When CsAg$_{3}$Hg$_{2}$SnAs$_{4}$Se$_{12}$ (space group P$\bar{4}$2c) is calculated with r²SCAN+rVV10, the net magnetic moment is 0.00 μB/atom. When Ba$_{4}$SnTeS$_{4}$ (space group P1) is calculated with r²SCAN+rVV10, the calculated band gap is 1.42 eV. When EuZnIn (space group Pnma) is calculated with r2SCAN, the mean linear thermal expansion at 300 K in the full quasi-harmonic approximation by r2SCAN is 20.5 10⁻⁶/K, the share of the positive part of the expansion at 300 K that modes with a negative Grüneisen parameter cancel, by r2SCAN is 0.00 % and the product of Young's modulus and the square of r2SCAN's mean linear expansion at 300 K is 25.0 J/(m³ K²). We ran r2SCAN on Li$_{5}$AgB$_{6}$C$_{6}$ (space group R$\bar{3}$m) and found that its calculated band gap is 0.26 eV. When a (110) slab of ordered Cd$_{0.5}$Zn$_{0.5}$O (space group Pmn2$_{1}$) is calculated with r2SCAN, the surface energy is 0.87 J/m2. We ran r²SCAN+rVV10 with the gap of HSE06, with independent particles on La$_{16}$As$_{2}$O$_{16}$Te$_{3}$Se$_{2}$ (space group C2/m) and found that its film's extinction coefficient k at 193 nm is 1.19 and its film's refractive index n at 193 nm is 2.27. We ran r2SCAN on SrNiH$_{3}$ (space group Cmcm) and found that its formation energy is -0.47 eV/atom. Measurements on Bi2O3 (monoclinic, P21/c) find a formation enthalpy of -574 kJ/mol (298 K). When bismuth(III) oxide (Bi$_{2}$O$_{3}$) (space group I$\bar{4}$3m) is calculated with r2SCAN, the formation energy is -1.01 eV/atom. We ran r2SCAN on Ge$_{3}$O$_{3}$N$_{2}$ (space group Pbam) and found that its bulk modulus is 188 GPa. We ran Boltzmann equation in PET-MAD, on a structure that the potential relaxed and DFT didn't on HfSe$_{2}$S (space group P2$_{1}$/m) (temperature: 300) and found that its share of the lattice thermal conductivity that is tunnelling between modes at 300 K by the Boltzmann equation in a learned potential is 4.42 %, its share of the heat-carrying phonons' scattering that is by four-phonon collisions at 300 K by the Boltzmann equation in a learned potential is 20.2 %, its free path beyond which half of the heat is carried at 300 K by the Boltzmann equation in a learned potential is 12.4 nm, its lattice thermal conductivity along a at 300 K by the Boltzmann equation in a learned potential is 2.95 W/(m K), its lattice thermal conductivity along b at 300 K by the Boltzmann equation in a learned potential is 4.44 W/(m K) and its lattice thermal conductivity along c at 300 K by the Boltzmann equation in a learned potential is 0.34 W/(m K). We ran PBEsol on ZrSc2NaO2N2 (space group R-3m, rhombohedral) and found that its bulk modulus is 153 GPa. In experiments on InSe (phase not stated), the formation enthalpy is -118 kJ/mol (298.15 K). When monoclinic InSe (space group C2/m) is calculated with HSE06+D3, the formation energy is -0.60 eV/atom.